Calculated properties

| compound | space group | system | method | anharmonic fundamental wavenumber without mode coupling [cm^-1] | first-overtone band position including anharmonicity [cm^-1] | anharmonically corrected fundamental band position after H-to-D exchange [cm^-1] | hydrogen-to-deuterium ratio of anharmonic vibrational wavenumbers | relative anharmonic correction to the harmonic frequency [%] |
|---|---|---|---|---|---|---|---|---|
| zinc-blende GaSb | F-43m | vacancy of Sb next to interstitial H, charge +2, C3v symmetry, local vibrational mode: the highest of 2, mainly a stretch of Ga-H | r2SCAN meta-GGA | 1654 | 3218 | 1196 | 1.383 | -5.0 |